Calculated properties

* amorphous SiO2 surface bearing 4.1 OH groups per nm², reaction [C2H3O2]* + RuCpEt(CO)2 → [C2H3O2]Ru(C5H5)Et(CO)* + CO (RuCpEt(CO)2 = dicarbonyl(cyclopentadienyl)(ethyl)ruthenium) at a full inhibitor layer of acetic acid (bound by AcOH + OH* → C2H3O2* + H2O; 3.4 per nm²), 10 Pa gas pressure, 1.45 nm² cell: transition-state theory on ωB97M-V//r²SCAN+rVV10 (remark: not checked against measurements; an unconfirmed saddle; one patch of a glass that a learned potential made; the slab has a lower form; with estimated vibrations) log10 of the net rate per site in s⁻¹ at 150 °C, ignoring competing reactions -21.4, log10 of the net rate per site in s⁻¹ at 250 °C, ignoring competing reactions -17.5, log10 of the net rate per site in s⁻¹ at 350 °C, ignoring competing reactions -14.9
* clean TiN (100) facet, reaction [C6H5N]H* + Y(MeCp)3 → [C6H5N]Y(MeCp)2* + MeCpH (Y(MeCp)3 = tris(methylcyclopentadienyl)yttrium) at a full inhibitor layer of aniline (bound by aniline → C6H6N* + ½ H2; 4.5 per nm²), 1.78 nm² surface unit cell: r²SCAN+rVV10 (remark: not checked against measurements; from a constrained structure, not a true saddle) ETS − E(separated reactants) 4.90 eV, transition-state energy relative to the adsorbed state 5.45 eV
* amorphous HfO2 surface bearing 6.7 OH groups per nm², (cyclopentadienyl)trimethoxohafnium adsorbed on a full inhibitor layer of butanethiol (bound by BuSH + OH* → C4H9S* + H2O; 3.3 per nm²), less one molecule per cell,, 10 Pa gas pressure, 1.19 nm² cell: transition-state theory on optB88-vdW//r²SCAN+rVV10 (remark: not checked against measurements; one patch of a glass that a learned potential made; with estimated vibrations) log10 of the equilibrium fractional coverage by the intact molecule at 250 °C, ignoring reactions -2.2
* clean tungsten (110) surface, inhibitor layer of benzenethiol (bound by PhSH → C6H5S* + ½ H2), lateral cell area 1.48 nm², 0.7 molecules per square nanometre: r²SCAN+rVV10 average S-W distance in the surface bonds 2.51 Å, average C-W distance in the surface bonds 2.45 Å, mean charge of a molecule's largest adsorbed fragment from Bader analysis -1.66 e, μ_cell(inhibited) − μ_cell(uninhibited), positive for the positive end outward 0.51 e Å
* clean ruthenium (0001) surface, H2O adsorbed on a full inhibitor layer of CF3COOH (bound by CF3COOH → C2O2F3* + ½ H2; 6.3 per nm²), 1.57 nm² surface unit cell: transition-state theory on rev-vdW-DF2//r²SCAN+rVV10 (remark: r2SCAN+rVV10 missed its lab check on layers' densities and losses) Arrhenius E_des for intact molecular desorption at 250 °C 0.95 eV, log10 of the molecular desorption rate constant in s⁻¹ at 150 °C 5.9, log10 of the molecular desorption rate constant in s⁻¹ at 250 °C 8.0, log10 of the molecular desorption rate constant in s⁻¹ at 350 °C 9.5, log10 of the molecular desorption rate constant in s⁻¹ at 450 °C 10.5
* clean copper (111) surface, reaction [C4H9S]* + TiI4 → I* + [C4H9S]TiI3 at a full inhibitor layer of butanethiol (bound by BuSH → C4H9S* + ½ H2; 6.1 per nm²), 10 Pa gas pressure, 1.48 nm² cell: transition-state theory on optB88-vdW//r²SCAN+rVV10 (remark: not checked against measurements; a higher saddle may lie on the way; an inhibitor lifts off the surface, over an unknown barrier; from a constrained structure, not a true saddle; includes a rearrangement of the surface; the top may be a constrained point on the way into the layer; with estimated vibrations) Arrhenius activation energy at 400 °C, relative to the adsorbed state 2.14 eV, log10(k/s⁻¹) from the adsorbed state at 400 °C -2.9, common logarithm of the rate coefficient for the reverse process (per second) at 400 °C -1.2, log10 of the reaction probability per surface collision at 400 °C -15.7